First-principles data

DFT (r2SCAN) predicts that Pb3Ti2O5F4 (I4/mmm) (at 8 GPa) (remark: doubtful: two programs disagree under PBEsol) has a m_h* (harmonic average over directions) of 1.451 m_e.

rVV10 predicts that C20H14N2 (P-1) (pressure: 1 GPa) has a m_h* (harmonic average over directions) of 2.667 m_e.

DFT (r2SCAN) gives α-quartz GeO2 (P3121) (remark: doubtful) a m_h* (harmonic average over directions) of 5.043 m_e.

optB88-vdW gives NbAg3Se2Te2 (Fmm2) (at the lattice parameters of K3NbSe2Te2) a m_h* (harmonic average over directions) of 1.016 m_e.

MS0 gives BiLuMg2O6 (R3) (remark: doubtful) a m_h* (harmonic average over directions) of 2.431 m_e.

DFT (PBEsol) predicts that TiZnCu2S4 (Pmn21) has a m_h* (harmonic average over directions) of 0.861 m_e.

r2SCAN+D3(BJ) predicts that Ag2SnCl6 (R-3) (-2% biaxial strain in the (0001) plane) (remark: doubtful) has a m_h* (harmonic average over directions) of 1.990 m_e.

GLLB-SC gives Ba2BiTaO6 (C2/m) (-3% biaxial strain in the (010) plane) a m_h* (harmonic average over directions) of 0.450 m_e.

rev-vdW-DF2 predicts that AsFCl2 (Cm) has a m_h* (harmonic average over directions) of 1.694 m_e.

vdW-DF-C09 predicts that BaLa2O4 (Cmcm) (+1.5% uniaxial strain along [100]) has a m_h* (harmonic average over directions) of 1.742 m_e.

hybrid DFT (HSE06) predicts that YGeTaO6 (P312) (under biaxial strain of -3% in the (0001) plane, other dimensions fixed) (remark: doubtful) has a m_h* (harmonic average over directions) of 1.937 m_e.

DFT (r2SCAN) gives C6H16O14 (P-1) (pressure: 4 GPa) a m_h* (harmonic average over directions) of 1.724 m_e.

r2SCAN-L predicts that YKCs2Br6 (Fm-3m) (under biaxial strain of +3.6% in the (001) plane, other dimensions fixed) (remark: doubtful) has a m_h* (harmonic average over directions) of 2.363 m_e.

DFT (r2SCAN) gives Au3InO6 (P-1) (remark: doubtful: two programs disagree under PBEsol) a m_h* (harmonic average over directions) of 1.772 m_e.

DFT (r2SCAN) predicts that AlInO2 (Cm) (remark: doubtful: it relaxed to a cell whose proportions differ from the given one's by over 8%) has a m_h* (harmonic average over directions) of 0.344 m_e.

DFT (r2SCAN) gives Au2NaRb3Sb2 (Pm) (remark: doubtful) a m_h* (harmonic average over directions) of 1.409 m_e.

DFT (PBEsol) gives Mg4KPAs2 (P4/mmm) (pressure: 1 GPa) a m_h* (harmonic average over directions) of 0.550 m_e.

DFT (LDA) gives NbCs2O3F (I4mm) a m_h* (harmonic average over directions) of 1.587 m_e.

r2SCAN+rVV10 gives TeO2 (C2/c) a m_h* (harmonic average over directions) of 0.965 m_e.

DFT (PBEsol) predicts that ZrMgSi2O7 (C2) has a m_h* (harmonic average over directions) of 2.439 m_e.

vdW-DF-C09 predicts that quartz (silicon dioxide) (P3221) (shear strain of +4.5% between the [0001] and [11-20] directions) has a m_h* (harmonic average over directions) of 2.507 m_e.

r2SCAN+rVV10 predicts that PoBiBr (P3m1) (+3% uniaxial strain along [11-20]) has a m_h* (harmonic average over directions) of 0.941 m_e, a median of the energy distribution of optical transitions of 3.243 eV, an E_strained − E_unstrained of 3.635 meV atom⁻¹ and a uniaxial stress σ (positive in tension) of 1.085 GPa.

DFT (PBEsol) gives Li2BeF4 (I-42m) a m_h* (harmonic average over directions) of 2.061 m_e.

DFT (r2SCAN) predicts that CdNa2GeS4 (Pmn21) (remark: doubtful) has a m_h* (harmonic average over directions) of 1.587 m_e.

r2SCAN+D3(BJ) predicts that C10H10Br2N2 (P-1) (pressure: 4 GPa) (remark: doubtful: the cell isn't fully relaxed) has a m_h* (harmonic average over directions) of 2.114 m_e.

mBEEF predicts that NaAlGeSe4 (I-4) (remark: doubtful: it relaxed to a cell whose proportions differ from the given one's by over 8%) has a m_h* (harmonic average over directions) of 1.667 m_e.

DFT (r2SCAN) gives Cs2RbLaF6 (Fm-3m) (remark: doubtful) a m_h* (harmonic average over directions) of 1.853 m_e.

DFT (r2SCAN) gives rutile nickel difluoride (remark: not the ground state) a m_h* (harmonic average over directions) of 4.226 m_e and a largest atomic spin magnetic moment of 1.772 μ_B. Experiment gives it an ordered moment of 2 μB (tetragonal, for Ni, 23 K).

DFT (PBEsol) gives Cd2Pb4Se5Te (P-3m1) (remark: doubtful: the gap is so narrow that the bands may be inverted) a m_h* (harmonic average over directions) of 0.175 m_e.

LDA+U gives SnZrSr2O6 (Fm-3m) (remark: doubtful) a m_h* (harmonic average over directions) of 1.158 m_e.

SOGGA11 gives Au2CsP (I41/amd) (remark: doubtful) a m_h* (harmonic average over directions) of 0.736 m_e.

mTASK gives carbon diselenide (P42/mnm) (remark: doubtful) a m_h* (harmonic average over directions) of 1.307 m_e.